DFT results

formula; symmetry; system; theory; remark; result
Fe1 Ni2 Pt1; P3m1; -; MACE-MPA-0 (machine-learned potential); -; bulk elastic modulus 195 GPa
Co7 Mo3 Nb2 W1; R3m; +0.75% (11-20) biaxial strain; r2SCAN; doubtful; "energy difference ΔE with respect to the unstrained lattice 1.758 meV atom⁻¹; half-trace of the in-plane stress tensor (compression negative) 2.798 GPa"
Ni3Au3Sn2; R-3m; -1.5% biaxial strain in the (11-20) plane; PBEsol; -; "density of states N(E) averaged over approximately EF ± 0.2 eV 0.454 states/eV per atom; energy difference ΔE with respect to the unstrained lattice 2.004 meV atom⁻¹; half-trace of the in-plane stress tensor (compression negative) -1.484 GPa"
Zn2SiGeAs4; Pc; -; r2SCAN; -; mean atomic volume 22.0 Å³/atom